## AgFe$_2$Br$_8$ (No. 12)
r²SCAN+U+rVV10 results
hole mass (along b): 2.0 m_e
hole mass (at 16° from [10−1]): 13 m_e

## Na$_2$TeO$_4$ (sodium tellurate) (No. 60)
DFT-r2SCAN results
mean Bader charge (Na): 0.88 e
mean Bader charge (Te): 3.35 e
mean Bader charge (O): -1.28 e

## Zr2SbP (P63/mmc)
DFT-r2SCAN results
mean Bader charge (Zr): 1.59 e
mean Bader charge (Sb): -1.27 e
mean Bader charge (P): -1.91 e

## CaNb6Sn6 (P6/mmm)
DFT-r2SCAN results
volume: 21.7 Å³/atom

## Na$_2$TlYCl$_6$ (No. 148)
DFT-HSE06 results
calculated least direct gap: 5.52 eV
calculated band gap with spin-orbit coupling: 5.10 eV
calculated least direct gap with spin-orbit coupling: 5.10 eV

## BaPt3Ag2 (P6/mmm)
DFT-r2SCAN results
mean Bader charge (Ba): 1.38 e
mean Bader charge (Pt): -0.51 e
mean Bader charge (Ag): 0.07 e

## Nb$_8$Co$_2$PdSb$_4$ (No. 121)
DFT-r2SCAN results
states at the Fermi level: 0.72 per eV per atom

## FrCrMo2O8 (P-3m1)
r²SCAN+U results
nearest neighbours (Mo–O): 1.73 Å
nearest neighbours (Cr–O): 1.96 Å
nearest neighbours (Fr–O): 3.36 Å

## K$_3$Ce$_2$TiS$_6$ (No. 12)
r²SCAN+rVV10 results
mean Bader basin volume (K): 21.0 Å³
mean Bader basin volume (Ce): 20.3 Å³
mean Bader basin volume (Ti): 10.8 Å³
mean Bader basin volume (S): 32.4 Å³

## CsAs$_2$Te$_4$ (No. 1)
r²SCAN+rVV10 results
energy of formation: -0.29 eV/atom

## K$_2$PaNpO$_6$ (No. 225)
DFT-r2SCAN results
electrons per atom (filled shells, Np 6d): 1.5
band centre from the valence band top (filled shells, Np 6d): -4.54 eV
electrons per atom (filled shells, Np 5f): 3.6
band centre from the valence band top (filled shells, Np 5f): -1.98 eV
electrons per atom (filled shells, O 2p): 4.7
band centre from the valence band top (filled shells, O 2p): -3.60 eV

## Pt3In2Sn (Cmcm)
DFT-r2SCAN results
mean Bader charge (Pt): -0.90 e
mean Bader charge (In): 0.88 e
mean Bader charge (Sn): 0.95 e

## C$_{24}$H$_{42}$Br$_2$N$_2$S$_2$Si$_2$ (No. 2)
r²SCAN+rVV10 results
energy of formation: -0.11 eV/atom

## Ce2Te7O17Br2 (P2/c)
DFT-HSE06 results
calculated band gap: 2.41 eV

## Sr$_4$BiP$_2$ (No. 122)
r²SCAN+rVV10 results
unscreened plasma energy of free electrons: 1.65 eV
lowest plasmon: 12.69 eV
sunlight absorbed by an opaque piece: 72 %
daylight through a 10 nm film: 78 %
width of hyperbolic range: 0.00 eV
mean interband ε2 from 800 to 2500 nm: 7.0

## HgCrIO$_6$ (No. 149)
DFT-r2SCAN results
mean electron mass: 0.43 m_e

## La$_2$Cu$_2$O$_2$SeS (No. 99)
DFT-r2SCAN results
electrons per atom (filled shells, La 5d): 1.3
band centre from the valence band top (filled shells, La 5d): -3.95 eV
electrons per atom (filled shells, La 4f): 0.2
band centre from the valence band top (filled shells, La 4f): -2.98 eV
electrons per atom (filled shells, Cu 3d): 9.8
band centre from the valence band top (filled shells, Cu 3d): -2.09 eV

## HfTiCu$_2$Sn$_4$ (No. 99)
DFT-r2SCAN results
mean interband ε2 from 800 to 2500 nm: 32

## Rb$_3$Y$_2$NpSe$_6$ (No. 12)
DFT-HSE06 results
calculated least direct gap: 2.19 eV

## Y$_2$MnRu$_3$ (No. 194)
DFT-r2SCAN results
volume: 17.9 Å³/atom

## VPd$_6$Tl (No. 123)
DFT-r2SCAN results
sizes of spin moments (with spin-orbit coupling, V): 1.59 μB

## Rb$_2$CrF$_5$ (No. 62)
r²SCAN+U results
electron density of states mass: 30 m_e
effective density of conduction states at 300 K: 4.1e+21 per cm³
distance to the next conduction band of its spin: 0.00 eV
hole density of states mass: 40 m_e
effective density of valence states at 300 K: 6.3e+21 per cm³
distance to the next valence band of its spin: 0.00 eV

## Ta$_2$NbRh$_3$ (No. 51)
DFT-r2SCAN results
quadrupole coupling size (Nb): 16.5 MHz
highest NQR line (Nb): 2.71 MHz

## VRu$_2$Ir (No. 44)
DFT-r2SCAN results
nearest neighbours (Ru–Ir): 2.63 Å
nearest neighbours (V–Ru): 2.63 Å

## Ag$_8$ZnGa$_2$ (No. 12)
DFT-r2SCAN results
interband ε2 (3 eV): 6.4
interband ε2 (5 eV): 3.5

## La$_3$Ag$_3$In (No. 12)
DFT-r2SCAN results
plasma frequency: 2.28 eV
rms Fermi velocity: 2.32 ×10⁵ m/s
resistivity times mean free path: 24.3 ×10⁻¹⁶ Ω m²
lowest plasma frequency: 1.85 eV
highest plasma frequency: 2.87 eV
resistivity times mean free path along best axis: 16.2 ×10⁻¹⁶ Ω m²

## CaLa2NiPt8 (R-3m)
DFT-r2SCAN results
electrons per atom (filled shells, La 5d): 2.2
band centre from the Fermi level (filled shells, La 5d): -3.37 eV
electrons per atom (filled shells, La 4f): 0.2
band centre from the Fermi level (filled shells, La 4f): -2.47 eV
electrons per atom (filled shells, Ni 3d): 8.8
band centre from the Fermi level (filled shells, Ni 3d): -1.76 eV

## Y$_2$Mg$_3$In (No. 69)
DFT-r2SCAN results
field gradient Vzz (In): 8.80 ×10²¹ V/m²
field gradient's asymmetry (In): 0.30
quadrupole coupling size (In): 164 MHz
highest NQR line (In): 27.2 MHz

## CaPdSn$_3$ (No. 107)
DFT-r2SCAN results
bulk modulus: 66 GPa

## TiFeNi6 (P4/mmm)
DFT-r2SCAN results
shear modulus: 104 GPa
Young's modulus: 268 GPa
Poisson ratio: 0.29
density: 8.50 g/cm³
hydrostatic bulk modulus: 213 GPa
universal anisotropy index: 0.67

## ScCuSi$_2$ (No. 63)
DFT-r2SCAN results
quadrupole coupling size (Cu): 5.66 MHz
highest NQR line (Cu): 3.22 MHz

## LiGaBr3 (P21/m)
r²SCAN+rVV10 results
mean Bader charge (Li): 0.91 e
mean Bader charge (Ga): 0.99 e
mean Bader charge (Br): -0.63 e